Compound  System  Method  Remark  Intensity-weighted mean harmonic frequency [cm-1]
(OH + H)/Si(100)-(2×1) with one pair on every dimer and all pairs oriented alike along the row  band of the antisymmetric deformation of CH3 bonded to N (the higher in wavenumber of 2 such; 3 modes per cell) at the reacting site after the step O-H* + Hf(NEtMe)4 → O-Hf(NEtMe)3* + HNEtMe, 1.2 nm² surface cell  GGA-PBEsol  the product may have lower forms  1436